First-principles data

* monoclinic HfO₂, calcium atom occupying a hafnium lattice site next to a calcium atom occupying a hafnium lattice site: HSE06 (remark: the host may rearrange around Ca_Hf–Ca_Hf(-2); the host may rearrange around Ca_Hf(0)) binding energy (positive if they attract) (Ca_Hf(-2) + Ca_Hf(0) → Ca_Hf–Ca_Hf(-2)) 0.91 eV